Calculated properties

We ran HSE06 on r²SCAN geometries on an O atom (of a hydroxyl; neighbours Zn at 1.99 Å (which has 5 O), Ga at 2.01 Å (5 O), Zn at 2.25 Å (4 O); H at 0.989 Å; 0.99 Å from the defect) at interstitial H (charge +1; as a hydroxyl; nearest metals Ga at 2.5 Å, Zn at 2.5 Å, Zn at 2.7 Å, Ga at 2.7 Å and Ga at 2.8 Å) in amorphous InGaZnO4 (remark: such values missed their lab check; a learned potential made the glass; includes a lasting rearrangement of the glass) and found that its oxygen-17 quadrupolar coupling C_Q is -4.87 MHz and its EFG tensor asymmetry is 0.81.